First-principles data

TiRuIrGa in F-43m; HSE06 + SOC; intrinsic Seebeck coefficient at room temperature with DOS scattering 855 μV K⁻¹; intrinsic Seebeck coefficient at 600 K with DOS scattering 433 μV K⁻¹; intrinsic Seebeck coefficient at 900 K with DOS scattering 298 μV K⁻¹
ScInS2 in R3m; HSE06 + SOC; intrinsic Seebeck coefficient at 600 K with DOS scattering 659 μV K⁻¹; intrinsic Seebeck coefficient at 900 K with DOS scattering 474 μV K⁻¹
RuAl2 in I4/mmm; r2SCAN + SOC (remark: The undoped crystal's own electrons and holes change the coefficient by 10 μV/K or more up to 10¹⁹ per cm³ at 300 K, up to 10²⁰ at 600 K and up to 10²⁰ at 900 K, and the second set's often at heavier doping and lower temperature too. Those values hang on the overlap, and on giving electrons and holes the same relaxation time. HSE06 gives these bands a gap of 0.45 eV); intrinsic Seebeck coefficient at room temperature with DOS scattering 98 μV K⁻¹; intrinsic Seebeck coefficient at 600 K with DOS scattering 85 μV K⁻¹; intrinsic Seebeck coefficient at 900 K with DOS scattering 72 μV K⁻¹
YWN3 in R3c; r2SCAN + SOC; intrinsic Seebeck coefficient at 900 K with DOS scattering -754 μV K⁻¹